DFT results

Crystal, Symmetry, Functional, Theoretical band-gap energy [eV], experimental value
trigonal TiGe2O6, "P-31m, no. 162", DFT-r2SCAN, 2.53, -
rhombohedral K2TaNbO6, "R3m, no. 160", DD-RSH-CAM with spin-orbit coupling, 4.47, KTa0.5Nb0.5O3 (alloy): band gap 3.6 eV
cubic Ba4Zr3TeO12, "Im-3m, no. 229", DFT-r2SCAN, 2.00, -
orthorhombic PdRe2O8, "Fddd, no. 70", DFT-HSE06, 3.10, -
orthorhombic K2PtS2, "Immm, no. 71", DFT-HSE06, 2.41, -
cubic FeCoAlSi, "F-43m, no. 216", DFT-PBEsol, 0.00, -
orthorhombic Rh6VO4(PO4)5, "Imm2, no. 44", DFT-HSE06, 2.83, -
rhombohedral Ti4V4Fe15Si9, "R3m, no. 160", DFT-r2SCAN, 0.14, -
cubic Cs4Zn6Ga4SnBi12, "I-43m, no. 217", DFT-HSE06, 0.62, -
alpha-germanium monosulfide, -, DFT-HSE06, 0.34, "band gap 1.65 eV (orthorhombic, direct)"
trigonal Li2Bi2Nb2O9, "P-3c1, no. 165", DFT-HSE06, 4.05, -
hexagonal SrTa2N4, "P63, no. 173", DFT-HSE06, 3.78, -
Ir3Ga3P4, Im-3m, DFT-HSE06, 0.00, -
cubic CaYRh4, "F-43m, no. 216", DFT-r2SCAN, 0.00, -
rhombohedral As2Te2S, "R-3m, no. 166", DD-RSH-CAM with spin-orbit coupling, 0.70, -
rhombohedral Cr3Re2C4, "R3m, no. 160", DFT-r2SCAN, 0.00, -
rhombohedral (PH4)Cl·3HF, "R3, no. 146", evGW0, 9.70, -
rhombohedral Rh3SbS6, "R3, no. 146", DFT-r2SCAN, 0.00, -
orthorhombic Sc2WO6, "Pbcn, no. 60", r2SCANh, 4.21, -
hexagonal BeNb2O4, "P63/mmc, no. 194", DFT-HSE06, 2.36, -
LiAlTiO4, Imma, HSEsol, 4.42, -
ZnAl2SiN4, Pmc21, DFT-r2SCAN, 4.19, -
BaLaScZrO6, C2/m, DFT-HSE06, 5.17, -
trigonal magnesium phosphide, "P-3m1, no. 164", r2SCANh, 2.08, Mg3P2 (Ia-3): band gap 1.6 eV (approximate value)